Calculated properties

compound  space group  functional  magnetization M [Bohr magnetons per atom]
MnInF$_5$  Cmcm, #63  PBE+U  0.00